* CoFe2V3O8 (space group R-3m): DFT-r2SCAN site magnetic moment (max.) 3.48 μ_B, saturation magnetization 0.00 T, energy of the lowest non-ferromagnetic order relative to the ferromagnetic state -192 meV per magnetic atom